Computed values

PBEsol run on orthorhombic MoTaHf₂Si₂ (No. 26) (remark: without LO-TO splitting) finished: maximum zone-center phonon frequency (no LO-TO splitting) = 417 cm^-1